Computed values

| compound | space group | case | functional | remark | result |
|---|---|---|---|---|---|
| monoclinic Rb₂MoO₄ | C2/m, #12 | - | DFT-r2SCAN | - | rms displacement at 298 K (Rb, a) 0.146 Å; rms displacement at 298 K (Rb, b) 0.160 Å; rms displacement at 298 K (Rb, c) 0.140 Å; rms displacement at 298 K (Mo, a) 0.121 Å; rms displacement at 298 K (Mo, b) 0.128 Å; rms displacement at 298 K (Mo, c) 0.118 Å |
| rhombohedral SrZrN₂ | R3̄m, #166 | p-type transport | HSE06 with spin–orbit coupling | - | Seebeck coefficient at 900 K (doping 1e+18 per cm³) 640 μV/K; Seebeck coefficient at 900 K (doping 1e+19 per cm³) 459 μV/K; Seebeck coefficient at 900 K (doping 1e+20 per cm³) 272 μV/K; Seebeck coefficient at 900 K (doping 1e+21 per cm³) 145 μV/K |
| tetragonal Rb₃MgH₅ | I4/mcm, #140 | n-type carriers | HSE06 with spin–orbit coupling | - | Seebeck coefficient at 300 K (doping 1e+18 per cm³) -573 μV/K; Seebeck coefficient at 300 K (doping 1e+19 per cm³) -376 μV/K; Seebeck coefficient at 300 K (doping 1e+20 per cm³) -190 μV/K; Seebeck coefficient at 300 K (doping 1e+21 per cm³) -58 μV/K |
| triclinic BaGaB₄O₈(OH)·H₂O | P1̄, #2 | - | DFT-HSE06 | - | electronic permittivity 2.55; refractive index 1.60; birefringence 0.074; reflectance below the gap 0.053; electronic polarisability 16.7 Å³ per formula unit |
| monoclinic Sr₂RhF₇ | P2₁/c, #14 | - | DFT-r2SCAN | - | strongest infrared line 496 cm-1; strongest infrared line's intensity 371 km/mol; total infrared intensity 2182 km/mol; highest polar longitudinal frequency 574 cm-1 |
| BaAgSb | P63/mmc | at 300 K | r²SCAN+rVV10 | - | lattice thermal conductivity 3.2 W/(m K); isotopically pure lattice thermal conductivity 3.2 W/(m K); lattice thermal conductivity in 100 nm grains 2.2 W/(m K); lattice thermal diffusivity 2.4 mm²/s; isochoric heat capacity 1.31 MJ/(m³ K); heat capacity weighted anharmonic linewidth percent of frequency 1.8 |
| orthorhombic In₂SnO₅ | Cmcm, #63 | temperature: 600 K | DFT-r2SCAN | - | lattice thermal conductivity within one 100 nm grain (a) 3.1 W/(m K); lattice thermal conductivity within one 100 nm grain (b) 2.4 W/(m K); lattice thermal conductivity within one 100 nm grain (c) 3.9 W/(m K) |
| rhombohedral AlSiP | R3m, #160 | n-type carriers | r²SCAN with spin–orbit coupling | - | Seebeck coefficient at 300 K (doping 1e+18 per cm³) -558 μV/K; Seebeck coefficient at 300 K (doping 1e+19 per cm³) -361 μV/K; Seebeck coefficient at 300 K (doping 1e+20 per cm³) -178 μV/K; Seebeck coefficient at 300 K (doping 1e+21 per cm³) -46 μV/K |
| orthorhombic K₅ThF₉ | Cmc2₁, #36 | - | DFT-r2SCAN | - | electron Frohlich coupling 5.55; mean longitudinal polar phonon 36 meV |
| α-ZnP₂ | P4₃2₁2, #96 | - | DFT-r2SCAN | - | band edge's slope at 300 K (conduction edge at a fixed lattice) -0.19 meV/K; band edge's zero point shift (conduction edge at a fixed lattice) -54 meV; band edge's shift at 300 K (conduction edge at a fixed lattice) -88 meV |
| monoclinic SrVO₂(PO₄) | P2₁/c, #14 | temperature: 600 K | DFT-r2SCAN | - | cubic forces at classical thermal displacements percent of harmonic 20; four phonon percent of heat carrying phonons scattering 16; tunnelling percent of conductivity 40 |
| cubic Ba₂HoSbO₆ | Fm3̄m, #225 | - | DFT-r2SCAN | - | static dielectric constant 21 |
| Cu2HgGeTeS3 | Cm | - | DFT-r2SCAN | may be too low, without LO-TO splitting | highest phonon frequency 361 cm-1 |
| cubic Mg₃Ta₂Al₁₈ | Fd3̄m, #227 | - | DFT-r2SCAN | - | mean linear thermal expansion (1000 K) 14.7 ppm/K |
| trigonal SrMg₂P₂ | P3̄m1, #164 | p-type transport | r²SCAN with spin–orbit coupling | - | highest power factor over relaxation time (300 K) 14 ×10¹⁰ W/(m K² s); highest power factor over relaxation time (600 K) 38 ×10¹⁰ W/(m K² s); highest power factor over relaxation time (900 K) 66 ×10¹⁰ W/(m K² s) |
| orthorhombic SrGe₂O₅ | Cmce, #64 | - | DFT-r2SCAN | - | highest mode slope 3.9 cm-1/GPa; highest mode Gruneisen parameter 0.51; bulk modulus 117 GPa |